Crystal; Space group; Case; Functional; Remark; Result
Si; Fd-3m, #227; Au_i at the undissociated 60° dislocation core, Burgers vector 1/2⟨110⟩, line along ⟨110⟩, glide plane (111), core structure: glide set, with a 5/7 ring and its core atoms paired along the line, one defect per 15.4 Å of line; r2SCAN meta-GGA; -; "distance from Au to its nearest atom (at the core, charge +1) 2.37 Å; Löwdin charge of Au (at the core, charge +1) 0.58 e; distance of its best site from the core's centre (charge +1) 1.9 Å; excess Voronoi volume of its best site in the clean core (charge +1) 3.6 %"
zinc-blende BN; -; carbon–magnesium complex (C_B–Mg_B), charge -1, spin 1/2, about C1 symmetry, nucleus: B with 4 N at 1.54 to 1.57 Å, 2.31 Å from the atom with the most spin; HSE06 hybrid DFT; "this charge is never the stable one; in a test radical the isotropic part was over 25% off the all-electron value"; "isotropic ¹¹B hyperfine coupling a 14.7 MHz; axial ¹¹B hyperfine coupling b (A∥ = a + 2b) 1.28 MHz"
amorphous SiO2 with 4.1 OH per nm²; -; "etch step (*O)2SiF2 + HF(g) + NH3(g) → (*O)SiF3 + *OH + NH3(g) (HF breaking the Si-O back bond, with NH3 as the proton's relay; once the site has reacted with 1 HF), at a site where one Si atom starts bonded to F at 1.57, F at 1.57, O at 1.61, O at 1.61 Å, 1.45 nm² cell"; RPBE//r2SCAN+rVV10; "r2SCAN+rVV10 missed its lab check on barriers; a better way to the gas may need less; one patch of a glass that a learned potential made; one site of one small amorphous model; the surface is metastable, as it has a lower form"; overall barrier (largest rise from any state to a later one, desorption included) 0.92 eV
RhCl(CO) on the Al/Rh-terminated (110) surface of RhAl at an initial Cl coverage of 4.0 atoms nm⁻²; -; 1.01 nm² surface supercell; optB88-vdW//rev-vdW-DF2; "the same calculation in rev-vdW-DF2 missed its lab check on clean surfaces; the layer rearranges into a higher form than its reference, and a lower one may exist"; "formation energy (against Rh(s), CH4(g), H2O(g), HCl(g) and H2(g)) 0.14 eV; change in adsorption energy from the clean surface (positive if weaker) 0.16 eV"
S adsorbed on clean Nb(110), coverage 6.5 nm⁻²; -; reaction 1/2 S2(g) → S(surface), surface unit cell of 0.92 nm²; RPBE//r2SCAN+rVV10; r2SCAN+rVV10 missed its lab check; "mean reaction energy (from zero up to this coverage) -3.37 eV; mean reaction energy (from 4.3 per nm² up to this coverage) -2.75 eV"
amorphous hydrogenated silicon carbonitride (a-SiCN:H) containing 21 at.% hydrogen (Si46N32C26H28 model); -; reaction Si-C + HCl → Si-Cl + H-C of one molecule with one Si-C bond, at one 1.96 Å bond picked for a low transition state and as typical, with the attacked Si bonded to 2 N and 2 C, and the leaving C to 1 H and 3 Si at angles of 106°, 114° and 120° to the bond; r2SCAN+rVV10; "the glass is a bond-switching model; this glass's gap and easiest reactions may be those of defects"; "zero-point correction to the energy of the molecule beside the bond before it reacts (relative to the free gas and the empty glass) 0.05 eV; zero-point correction to the transition-state energy (relative to the free gas and the empty glass) -0.04 eV; zero-point correction to the reaction energy (from the free gas and the empty glass) 0.18 eV"
polar o-phase (Pca21) ZrO2 (100) film with 6 layers of metal ions and vacuum on both sides; -; polar axis ∥ c, 1 (3 O → 2 N)/26 Å² per face; HSE06 on r2SCAN+rVV10 geometries; not checked against measurements; magnitude of the difference between its faces' vacuum levels 0.00 eV
a-InGaZnO4 (cooling rate 3 K/ps); -; "O atom (neighbours Ga at 1.93 Å (which has 5 O), Ga at 1.99 Å (5 O), In at 2.26 Å (6 O), In at 2.27 Å (6 O); 1.67 Å from the defect) at an O vacancy (charge +2; the missing O was bonded to 3 Ga; nearest metals Ga at 1.6 Å, Ga at 2.1 Å, Ga at 2.7 Å, Ga at 2.7 Å and In at 3.2 Å), 1 eV line broadening, absolute energy scale set by the measured peak of ZnO"; r2SCAN with a full core hole; "not checked against measurements; a learned potential made the glass; includes a lasting rearrangement of the glass"; "peak cross-section of the O K-edge absorption (1st of 2 peaks) 1.31 Mb; peak cross-section of the O K-edge absorption (2nd of 2 peaks) 0.87 Mb"
Ce-substituted Pca2₁ ZrO2, 6.25% of cation sites; -; film orientation (001), biaxial strain +2%, one Zr30Ce2O64 SQS, switching path: uniform, via tetragonal; r2SCAN+rVV10; "this method missed its lab check; the tetragonal structure is no minimum here, so the path may pass by others; real films switch at far lower fields"; "intrinsic coercive field from the path's steepest slope (forward) 7.7 MV/cm; intrinsic coercive field from the path's steepest slope (backward) 7.8 MV/cm"
*CHC(C)N → *CHCC + *N on the Co/Si-terminated CoSi2(110) facet; -; -; r2SCAN+rVV10//rev-vdW-DF2; the same calculation in rev-vdW-DF2 missed its lab check; activation barrier from the adsorbed reactant 1.36 eV
AuAl2; Fm-3m; Ta migration by the vacancy mechanism, on Al's site, paired with a vacancy of Al; optB86b-vdW on r2SCAN geometries; not checked against measurements; solute-vacancy binding energy (positive if they attract) 0.38 eV
HfZrO4; Pc; Sr on Hf's site next to a vacancy of O, polar orthorhombic phase, Hf and Zr in alternate (001) planes, charge -1, spin 1/2, on the O site with 2 Hf and 1 Zr at a mean 2.11 Å, about C1 symmetry, nucleus: Sr with 7 O at 2.33 to 2.89 Å, part of the defect, 3.67 Å from the atom with the most spin; DD-PBE0 on HSE06 geometries; -; net spin on the atom (in its Voronoi cell) 0.156 electrons
formation of Al(CH3CH(CH2)CH3)2* and (Cp)* from Al(CH3CH(CH2)CH3)2(Cp)* on RuAl(110) terminated by both Al and Ru atoms; -; -; harmonic transition-state theory on r2SCAN+rVV10//rev-vdW-DF2; "the same calculation in rev-vdW-DF2 missed its lab check on barriers; an adsorbate's ring lies on the surface, and has nearly left its metal; the slab's lower magnetic state isn't used"; "log10 of the forward rate constant in s⁻¹ (200 °C) 8.9; log10 of the forward rate constant in s⁻¹ (300 °C) 9.8; log10 of the forward rate constant in s⁻¹ (400 °C) 10.5"
interstitial K near the interface of HfO2/SiO2 on Si(001) (model 2); -; 3.2 Å into the amorphous SiO2 from interface 4, the lower (001) face of Si against SiO2, bonded to 5 O at charge +1; HSE06 hybrid DFT; one site in one model; "net spin moment (charge state +1) 0.00 μB; length of the K atom's shortest bond, to O (charge state +1) 2.758 Å; intrinsic atomic orbital (IAO) charge of the K atom (charge state +1) 0.90 e"
diamond(111), with one H on each top C atom, after adsorbing 2.3 H per nm²; -; 0.88 nm² cell; r2SCAN+rVV10; a rebuilt layer, which a real surface needn't reach; "mean Bader charge before the modification (surface C bonded to 1 H of the added atoms) 0.01 e; mean Bader charge after the modification (surface C bonded to 1 H of the added atoms) 0.01 e; mean length of the intact back bonds to C before the modification (surface C bonded to 1 H of the added atoms) 1.536 Å; mean length of the intact back bonds to C after the modification (surface C bonded to 1 H of the added atoms) 1.549 Å"
B at the coincidence boundary between Ir (111) and hexagonal wurtzite AlN (000-1) terminated by N; -; interfacial solute density of one atom per 0.77 nm², 4:3 surface cells in coincidence at 30°, AlN side strained by 1% and 1%; GGA-PBEsol; "the same calculation in r2SCAN missed its lab check; an idealized interface, with no sites tried inside the AlN; the fracture surfaces are metastable; includes a transfer of charge that parted faces wouldn't have"; Rice-Wang change in the work of separation per solute atom (negative if embrittling) (solute on the AlN fracture surface) -3.51 eV